DFT results

* VMoS<sub>4</sub> (space group P-6m2): r²SCAN+rVV10 average volume of vanadium atoms by Bader partitioning 8.8 Å3, average volume of molybdenum atoms by Bader partitioning 12.4 Å3, average volume of sulfur atoms by Bader partitioning 21.5 Å3
* AcCrUO<sub>6</sub> (space group P-31c): r²SCAN+U energy separation to the next valence band of the same spin 0.00 eV